AlGaInSb$_{3}$ (space group #8) | r²SCAN+SOC (remark: doubtful: it includes the strain energy of another functional's geometry) | mixing energy relative to Ga$_{2}$AlSb$_{3}$ and In$_{2}$AlSb$_{3}$ in the Cm structure: 5.185 meV/atom
Al$_{2}$Ga$_{3}$InSb$_{6}$ (space group #8) | AM05 (remark: doubtful: it includes the strain energy of another functional's geometry) | mixing energy relative to Ga$_{2}$AlSb$_{3}$ and In$_{2}$AlSb$_{3}$ in the Cm structure: 5.704 meV/atom